| compound | symmetry | case | theory | remark | result | observed |
|---|---|---|---|---|---|---|
| Ca3NBi | #194 | - | HSE | - | calculated smallest direct gap 0.888 eV | - |
| In3P2As | #44 | - | MS0 | - | calculated smallest direct gap 0.616 eV | - |
| Y2BiSbSe6 | #6 | - | GGA-PBEsol | - | calculated smallest direct gap 0.779 eV | - |
| Rb3TlCl4 | #139 | +1.5% biaxial strain in the (100) plane | HSE | - | calculated smallest direct gap 4.830 eV | - |
| BeHgZnS3 | #44 | +0.75% biaxial strain in the (100) plane | HSE | - | calculated smallest direct gap 2.296 eV | - |
| 2H-barium nickelate | #194 | -0.75% biaxial strain in the (10-10) plane | HSE | - | calculated smallest direct gap 3.179 eV | - |
| Cd2AlPN4 | #31 | - | r²SCAN | - | calculated smallest direct gap 1.481 eV | - |
| RbAgPo | #129 | - | r²SCAN | - | calculated smallest direct gap 0.597 eV | - |
| ordered Ga0.2Al0.8N | #87 | +1.5% uniaxial strain along [001] | DD-r2SCANH | - | calculated smallest direct gap 5.831 eV | - |
| BeZn4SeTe4 | #160 | - | HISS+SOC | - | calculated smallest direct gap 1.834 eV | - |
| As4Se5 | #11 | at 6 GPa | r2SCAN+D3(BJ) | - | calculated smallest direct gap 1.163 eV | - |
| InHBrI | #160 | - | r2SCAN+D3(BJ) | doubtful: it relaxed to a cell whose proportions differ from the given one's by over 8% | calculated smallest direct gap 1.391 eV | - |
| B3 magnesium selenide | - | +3% biaxial strain in the (001) plane, other dimensions held | RS-DDH | - | calculated smallest direct gap 3.864 eV | unstrained MgSe (zinc blende, F-43m): band gap = 4.05 eV (300 K) |
| AgHg2GaS4 | #121 | +1% biaxial strain in the (001) plane | mTASK | - | calculated smallest direct gap 1.196 eV | - |
| Rb3K3Hg3Te2Se | #44 | at 3 GPa | M08-HX | - | calculated smallest direct gap 4.591 eV | - |
| BaSeSO6 | R3 | -0.8% biaxial strain in the (0001) plane | HSE06+D3 | - | calculated smallest direct gap 5.492 eV; energy relative to the unstrained cell 0.806 meV/atom; mean in-plane stress, positive in tension -0.269 GPa | - |